DFT results

V$_{4}$MoMn in P4/mmm, #123 | r²SCAN | V 3d PDOS at E$_{F}$ (states/eV/V atom): 0.87 | Mo 4d PDOS at E$_{F}$ (states/eV/Mo atom): 0.58 | Mn 3d PDOS at E$_{F}$ (states/eV/Mn atom): 0.52
SrIrPdAl2 in P4/nmm | r²SCAN | Sr 4d PDOS at E$_{F}$ (states/eV/Sr atom): 0.33 | Ir 5d PDOS at E$_{F}$ (states/eV/Ir atom): 0.41 | Pd 4d PDOS at E$_{F}$ (states/eV/Pd atom): 0.24 | Al 3p PDOS at E$_{F}$ (states/eV/Al atom): 0.47
rhombohedral AgBiSe2 in R-3m | r²SCAN | conduction-band effective mass: 0.19 m₀
Ta$_{2}$RhIrGe$_{2}$ in Pm, #6 | r²SCAN | per-atom electron population of the occupied Ge(4s) states: 1.4 | centroid of the occupied Ge 4s PDOS (E$_{VBM}$ = 0): -8.84 eV | per-atom electron population of the occupied Ge(4p) states: 3.1 | centroid of the occupied Ge 4p PDOS (E$_{VBM}$ = 0): -3.02 eV
CsAg$_{3}$Se$_{2}$ in C2/m, #12 | r2SCAN+rVV10 | pressure coefficient of the band gap dE_g/dP: 11.2 meV/GPa | calculated volumetric deformation potential of the energy gap: -0.40 eV | calculated slope of the minimum direct gap vs. ln(V/V$_{0}$): -0.63 eV | B: 35.8 GPa
BaGe$_{5}$ in Imma, #74 | r²SCAN | per-atom electron population of the occupied Ba(5p) states: 6.0 | Ba 5p-band center vs. E$_{F}$ (occupied states): -14.35 eV | per-atom electron population of the occupied Ge(4s) states: 1.5 | Ge 4s-band center vs. E$_{F}$ (occupied states): -8.30 eV | per-atom electron population of the occupied Ge(4p) states: 2.7 | Ge 4p-band center vs. E$_{F}$ (occupied states): -3.58 eV
AuSn$_{5}$P$_{4}$ in I4/mmm, #139 | r²SCAN | width of the hyperbolic frequency range: 0.00 eV | ⟨ε$_{2}$^inter⟩ (800–2500 nm): 46
RbH$_{3}$P$_{2}$O$_{6}$ in P$\bar{1}$, #2 | r²SCAN | calculated minimum vertical gap between the valence and conduction bands: 6.46 eV
AgTeBr$_{4}$ in Cccm, #66 | r2SCAN+rVV10 | Br 4p-band center vs. E$_{F}$ (occupied states): -3.03 eV
CaPdSn6 in Amm2, 119Sn Mössbauer spectrum | r²SCAN | mean IS (vs. CaSnO$_{3}$ or SnO$_{2}$): 2.54 mm/s
KBeF$_{3}$ in P2$_{1}$2$_{1}$2$_{1}$, #19 | r²SCAN | volume: 14.5 Å³ per atom
Mg$_{4}$FeO$_{5}$ in P$\bar{1}$, #2 | r2SCAN+U | elastic stiffness C45: -9.6 GPa | elastic stiffness C46: 14.9 GPa | elastic stiffness C56: 17.1 GPa
Sr$_{3}$SbN in P6$_{3}$/mmc, #194 | r2SCAN+rVV10 | elastic stiffness C11: 79.3 GPa | elastic stiffness C12: 17.3 GPa | elastic stiffness C13: 8.1 GPa | elastic stiffness C33: 103 GPa | elastic stiffness C44: 5.2 GPa
LaAuOS in Cmme, #67 | r²SCAN | energy separation between the two highest valence bands: 0.85 eV
La$_{2}$S$_{6}$O$_{21}$ in P$\bar{1}$, #2 | r²SCAN | ΔE$_{f}$: -1.89 eV per atom
Sr$_{2}$InGaSe$_{5}$ in Cmc2$_{1}$, #36 | r2SCAN+rVV10 | magnitude of the Ga quadrupole coupling constant: 13.8 MHz | highest zero-field quadrupole resonance frequency of the Ga nuclei: 7.52 MHz
ordered LaRh$_{2}$As$_{0.5}$P$_{1.5}$ in P$\bar{4}$m2, #115 | r²SCAN | density of states at the Fermi level: 0.54 per eV per atom
RbTlSnF$_{6}$ in P$\bar{3}$1c, #163 | r²SCAN | minimum Sn–F interatomic distance: 1.98 Å | minimum Tl–F interatomic distance: 2.78 Å | minimum Rb–F interatomic distance: 2.88 Å
NiPdZn$_{2}$ in Fm$\bar{3}$m, #225 | r²SCAN | per-atom electron population of the occupied Ni(3d) states: 9.1 | Ni 3d-band center vs. E$_{F}$ (occupied states): -1.64 eV | per-atom electron population of the occupied Pd(4d) states: 9.6 | Pd 4d-band center vs. E$_{F}$ (occupied states): -3.69 eV | per-atom electron population of the occupied Zn(3d) states: 10 | Zn 3d-band center vs. E$_{F}$ (occupied states): -7.50 eV
AgPdO$_{3}$ in Cmmm, #65 | r²SCAN | density of states at the Fermi level: 0.41 per eV per atom
CsYbGeTe3 in Cmcm | r2SCAN+rVV10 | magnitude of the Ge quadrupole coupling constant: 23.1 MHz | highest zero-field quadrupole resonance frequency of the Ge nuclei: 3.70 MHz
Ce3NS3 in Pnma | r²SCAN | ΔE$_{f}$: -2.28 eV per atom
C$_{9}$H$_{11}$BrN$_{2}$O$_{4}$ in P2$_{1}$, #4 | r2SCAN+rVV10 | mean atoms-in-molecules (AIM) basin volume for C: 9.0 Å3 | mean atoms-in-molecules (AIM) basin volume for H: 4.9 Å3 | mean atoms-in-molecules (AIM) basin volume for O: 17.5 Å3 | mean atoms-in-molecules (AIM) basin volume for N: 9.8 Å3 | mean atoms-in-molecules (AIM) basin volume for Br: 40.7 Å3
KLuS$_{2}$ in P6$_{3}$/mmc, #194 | r2SCAN+rVV10 | conduction-band effective mass: 0.54 m₀